Simulation summary

Calculations on PbGeTe4 in I422, no. 97 (biaxially strained by +1% in the (001) plane) with DFT (r2SCAN) (remark: without LO-TO splitting) yield a top optical phonon of 175 cm⁻¹.
With DFT (PBEsol), we obtain for Rb2HfF4Cl2 in C2/m a volume of 22.3 Å³ per atom.
Calculations on Cu2CdTiS4 in I-42m with DFT (LDA) yield an energy of formation of -0.80 eV per atom.
With r²SCAN+D3(BJ)-ATM, we obtain for Ca3V2O8 in C2/m (remark: without LO-TO splitting) a top optical phonon of 936 cm⁻¹.